DFT results

When the ligand transfer F* + TiCl4 → Cl* + TiFCl3, which hands Cl to a top Cd atom (originally bonded to 7 F) on CdF2(111) (1.50 nm² cell) is calculated with r2SCAN+rVV10, the product-state length of the new Cl-Cd bond is 2.67 Å.